DFT results

At the PBEsol level, chalcopyrite LiInSe2 shows a calculated lowest direct bandgap of 1.587 eV. Experimentally, LiInSe2 (Pna21) has a band gap of 2.85 eV.